According to Boltzmann equation in r²SCAN+rVV10, CrSeBr (Pmmn) has a fractional contribution of intermode tunnelling to κ_ph at room temperature from the phonon Boltzmann equation in r2SCAN of 0.54 % and an average frequency-normalised phonon broadening at room temperature from r2SCAN including dispersion interactions of 0.8 %.
According to Boltzmann equation in r²SCAN, Cd3MnTe4 (Pmm2, no. 25) has a fractional contribution of intermode tunnelling to κ_ph at room temperature from the phonon Boltzmann equation in r2SCAN of 1.49 % and a mean relative phonon linewidth at room temperature (BTE, r2SCAN) of 2.00 %.